formula & symmetry & case & theory & remark & result \\
\hline
SrCuSeF & P4/nmm, tetragonal & Se vacancy, in the growth that favours it most & r²SCAN with HSE06 band edges & - & formation energy with the Fermi level at midgap 2.35 eV \\
MgAs4 & P41212 & Te on As's site, site 8b at 0.02 0.9 0.13 & r²SCAN with HSE06 band edges & further charges may be stable & number of unpaired electrons (q = +1) 0.00; number of unpaired electrons (q = 0) 1 \\
Rb3Sb2Br9 & P21/c, monoclinic & Sb vacancy, site 4e at 0.32 0.51 0.15 & r²SCAN+rVV10 with HSE06 band edges & further charges may be stable & zero-phonon line energy E_ZPL for capture of an electron by the defect with charge -2 1.03 eV; Franck–Condon shift for electron capture at charge -2 1.05 eV; ⟨ħω⟩ (e⁻ capture, initial q = -2) 13 meV; lower bound to the Huang-Rhys S factor for electron capture at a centre in charge state -2 79.8; classical energy barrier to non-radiative electron capture by the defect in charge state -2 0.00 eV \\
Co6GaAl5 & Cmmm, orthorhombic & neutral Ga vacancy, Ga-rich & r²SCAN & ends as Co on Ga's site beside a vacancy of Co & formation energy before relaxation 3.09 eV; total moment difference (final − initial) 2 μ_B \\
kotoite (Mg3(BO3)2) & - & Mg vacancy, site 2a at 0 0 0, in the growth that favours it most & r²SCAN with HSE06 band edges & - & formation energy with the Fermi level at midgap 0.57 eV \\
Al5C3N & P63mc, hexagonal & substitutional O impurity at the N site, in the growth that favours it most & r²SCAN with HSE06 band edges & - & E_form at the VBM (q = +1) -0.45 eV; E_form at the VBM (q = 0) 1.15 eV; E_form at the VBM (q = -1) 3.33 eV \\
ordered crystalline InGaZnO4 & - & migration of the Si interstitial, net charge +4 & RPA+ on HSE06's orbitals & In r2SCAN a form with the displaced host atom further from the guest, or the host further rearranged, lies up to 0.4 eV below the lowest compact form; this method missed its lab check & ΔE_m ([0 1 0] direction) 1.92 eV \\
CePt4In & F-43m, cubic & (100) face, outermost layer a half layer of Ce, subsurface 2 Pt & r²SCAN & - & scalar surface stress ½ Tr f (positive if tensile) 2.6 N/m \\
4H-AlN & P63mc, hexagonal & Al-on-N antisite, site 2a at 0 0 0.31 & r²SCAN with HSE06 band edges & further charges may be stable & (3+/2+) CTL above the VBM 2.84 eV; (3+/2+) CTL below the CBM 2.46 eV; (2+/+) CTL above the VBM 3.34 eV; (+/0) CTL above the VBM 3.80 eV; (+/0) CTL below the CBM 1.51 eV; (0/−) CTL above the VBM 3.97 eV \\
Ca3MnBr8 & R-3m, rhombohedral & - & r²SCAN+U+rVV10 & - & nearest-neighbour bond length d(Mn–Br) 2.73 Å; nearest-neighbour bond length d(Ca–Br) 2.86 Å \\
cubic NiP2 & Pa-3, cubic & (110) face, outermost layer P, subsurface Ni2P2 & r²SCAN & - & E_vac − E_F 5.0 eV \\
SnGeS3 & P21/c & N on S's site, site 4e at 0.05 0.68 0.92 & r²SCAN+rVV10 with HSE06 band edges & further charges may be stable & number of unpaired electrons (q = 0) 1; number of unpaired electrons (q = -1) 0.00 \\
BeGeAs2 & I-42d, tetragonal & As vacancy & r²SCAN with HSE06 band edges & - & free-to-bound emission linewidth at 300 K (electron capture in charge state 0) 0.26 eV \\
rock-salt YTe & - & neutral Te vacancy, Te-rich & r²SCAN+rVV10 & - & E_f 3.3 eV \\
SrS2 & I4/mcm, tetragonal & substitutional Cl impurity at the S site & HSE06 & - & (+/−) CTL above the VBM 0.71 eV; (+/−) CTL below the CBM 1.64 eV \\
half-Heusler TaCoSn & F-43m & - & r²SCAN with HSE06 band edges & - & p-type doping limit above the VBM 0.28 eV; n-type doping limit (E_CBM − E_F) -0.34 eV \\